DFT results

Formula; System; Theory; Remark; Binding energy to a neighboring Ru vacancy (positive = attractive) [eV]
B-for-Ru substitution in amorphous Ru50Zr50; avg. over sites; RPBE on r2SCAN geometries; "not checked against measurements; a learned potential made the glass; only 1 site gave a value; sites were chosen for an easy hop of the host's atom"; -0.38
Hf-for-Ru substitution in amorphous Ru80P20; avg. over sites; r2SCAN; "not checked against measurements; a learned potential made the glass; sites were chosen for an easy hop of the host's atom"; 0.29